Computed values

Q: What does DFT-r2SCAN give for gadolinium tantalum oxide (Gd₂TaO₅) (P2₁/c)?
A: The total magnetic moment per atom is 0.00 μ_B/atom.

Q: What does r2SCAN+rVV10 give for sodium aluminum dioxide (I4̄2d)?
A: The shear modulus of elasticity is 42 GPa and the Young's modulus is 109 GPa.

Task: estimate the DFT-r2SCAN result for the Co-Pd-Pt-Be compound Co₄Pd₆Pt₄Be (I4/mmm).
Answer: shear modulus of elasticity 69 GPa and Young's modulus 186 GPa

Q: What does DFT-PBEsol give for cobalt nickel carbide (Co₃Ni₃C) (P3̄m1) (remark: the magnetic order is undecided)?
A: The largest local moment is 1.68 Bohr magnetons, the μ0M is 0.00 T, the modulus of the electron spin polarization P(EF) is 0.00 % and the energy of the lowest non-ferromagnetic order relative to the ferromagnetic state is -1 meV per magnetic atom.

Q: What does DFT-r2SCAN give for Mn4NiPt3 (I4/mmm)?
A: The largest local moment is 3.95 Bohr magnetons, the μ0M is 0.00 T, the modulus of the electron spin polarization P(EF) is 0.00 % and the energy of the lowest non-ferromagnetic order relative to the ferromagnetic state is -142 meV per magnetic atom.

Task: estimate the r2SCAN+rVV10 result for lanthanum aluminum selenide (La₂AlSe₅) (P2₁/m).
Answer: atomic volume 27.1 Å^3/atom

Q: What does DFT-r2SCAN give for CsInO2 (I-42d)?
A: The shear modulus of elasticity is 17.8 GPa and the Young's modulus is 47.7 GPa.

Q: What does r2SCAN+rVV10 give for copper ruthenium sulfide (Cu₂RuS₃) (Cc)?
A: The ΔEf is -0.31 eV atom⁻¹.

Q: What does DFT-HSE06 give for niobium vanadium telluride (NbVTe₂) (P2/c)?
A: The computed energy band gap is 1.11 eV.

Task: estimate the DFT-r2SCAN result for iron copper germanide (Fe₂CuGe) (I4/mmm).
Answer: atomic volume 12.3 Å^3/atom

Q: What does DFT-r2SCAN give for ZrTi2Co (Pnma)?
A: The atomic volume is 17.0 Å^3/atom.

Task: estimate the r2SCAN+rVV10 result for zinc nickel sulfide (ZnNi₃S₄) (R3̄m).
Answer: ΔEf -0.53 eV atom⁻¹

Q: What does DFT-r2SCAN give for aluminum hafnium nitride (AlHf₃N₅) (C2/m)?
A: The total magnetic moment per atom is 0.00 μ_B/atom.

Task: estimate the r2SCAN+U result for francium nickel iron oxide (Fr₃NiFe₂O₆) (P3̄).
Answer: total magnetic moment per atom 0.00 μ_B/atom

Task: estimate the DFT-r2SCAN result for Ba₅C₂F₂ (C2/m).
Answer: computed energy band gap 0.00 eV

Q: What does r2SCAN+rVV10 give for PtSnO₄(CO₂) (Pmn2₁) (no spin)?
A: The ΔEf is -1.26 eV atom⁻¹.